Calculated properties

Q: What does PBE+D3(BJ) give for PbZnSSe (space group P3m1) (-1.5% uniaxial strain along [1-100]) (remark: doubtful: the gap is so narrow that the bands may be inverted)?
A: The m<sub>h</sub>* (harmonic average over directions) is 0.327 m_e.